{"compound": "Cu6In", "space_group": "No. 148", "method": "DFT (r2SCAN)", "atomic volume [Å^3/atom]": 12.8}
{"compound": "BiCu(CO3)2", "space_group": "No. 194", "method": "r2SCAN+rVV10", "atomic volume [Å^3/atom]": 14.3}
{"compound": "Pt2Sn", "space_group": "No. 139", "method": "r2SCAN+rVV10", "atomic volume [Å^3/atom]": 19.1}
{"compound": "VCuSi", "space_group": "No. 15", "method": "DFT (r2SCAN)", "atomic volume [Å^3/atom]": 12.5}
{"compound": "CuInSn2SiN4", "space_group": "P21/c", "method": "r2SCAN+rVV10", "atomic volume [Å^3/atom]": 14.9}
{"compound": "ScCrF5", "space_group": "No. 12", "method": "r2SCAN+U", "atomic volume [Å^3/atom]": 14.7}
{"compound": "SrHf2CoP4", "space_group": "No. 187", "method": "DFT (r2SCAN)", "atomic volume [Å^3/atom]": 18.7}
{"compound": "Cu2Hg2SnO5", "space_group": "No. 15", "method": "r2SCAN+rVV10", "atomic volume [Å^3/atom]": 17.2}
{"compound": "CoHf2Se6", "space_group": "P-3m1", "method": "r2SCAN+rVV10", "atomic volume [Å^3/atom]": 22.9}
{"compound": "Sr2La2O5", "space_group": "R-3m", "method": "DFT (r2SCAN)", "atomic volume [Å^3/atom]": 17.0}
{"compound": "NiZrF7", "space_group": "P21/c", "method": "r2SCAN+U+rVV10", "atomic volume [Å^3/atom]": 11.9}
{"compound": "Ag4CoS3", "space_group": "No. 7", "method": "r2SCAN+rVV10", "atomic volume [Å^3/atom]": 17.8}
{"compound": "Ti5Te6", "space_group": "C2/m", "method": "r2SCAN+rVV10", "atomic volume [Å^3/atom]": 23.8}
{"compound": "Ti3SiO6", "space_group": "No. 1", "method": "r2SCAN+U", "atomic volume [Å^3/atom]": 10.8}
{"compound": "PdN2O2F4", "space_group": "No. 64", "method": "DFT (r2SCAN)", "atomic volume [Å^3/atom]": 14.9}
{"compound": "CrRu6Ga5", "space_group": "No. 71", "method": "DFT (r2SCAN)", "atomic volume [Å^3/atom]": 13.5}